DFT results

Y₈Sb₃PTe₄ (R3̄m, No. 166) was studied in r2SCAN+rVV10, where its plasma frequency equals 3.54 eV, its rms Fermi velocity equals 5.66 ×10⁵ m/s, its resistivity times mean free path equals 23.6 ×10⁻¹⁶ Ω m², its lowest plasma frequency equals 3.21 eV, its highest plasma frequency equals 3.70 eV and its resistivity times mean free path along best axis equals 21.7 ×10⁻¹⁶ Ω m².

Within r2SCAN, SrScPt₂ (P4/mmm, No. 123) is found to have a colour CIELAB (L*) of 79, a colour CIELAB (a*) of -2, a colour CIELAB (b*) of 14 and a colour CIELAB (C*) of 14.

Mn₃Pd₁₂Sb (P4/mmm, No. 123) was studied in r2SCAN, where its sizes of spin moments (with spin-orbit coupling, Mn) equals 4.19 μB and its net spin moment (with spin-orbit coupling) equals 14.69 μB per formula unit.

Within r2SCAN, SrCo₂B₂ (I4/mmm, No. 139) is found to have a permittivity at 633 nm (ε1) of 3.4 and a permittivity at 633 nm (ε2) of 14.

Within r2SCAN, Zr4IrZn3 (Pmmm) is found to have a resistivity times mean free path along worst axis of 23.5 ×10⁻¹⁶ Ω m².

Ta2NbSe6 (C2/m) was studied in r2SCAN+rVV10, where its elastic constant (C46) equals 21.0 GPa.

Sc2V3O8 (P-1) was studied in r2SCAN+U, where its energy above hull equals 9 meV/atom and its density equals 4.34 g/cm³.

Within r2SCAN, RhPt₂ (I4/mmm, No. 139) is found to have a shear modulus of 96.4 GPa, a Young's modulus of 256 GPa, a Poisson ratio of 0.33, a density of 18.3 g/cm³, a hydrostatic bulk modulus of 251 GPa and a universal anisotropy index of 0.44.